Simulation summary

compound  space group  case  functional  result  measured
tetragonal RuSiO₄  I4₁md  -  DFT (r2SCAN)  theoretical minimum direct band gap 0.69 eV  -
ZrF4  P-1  no spin  r2SCAN+rVV10  crystallographic density Dx 4.01 g/cc; E_coh 5.89 eV atom⁻¹  ZrF4 (C2/c): density 4.6 g/cm³ (289 K), cohesive energy 5.85 eV per atom (heats of formation)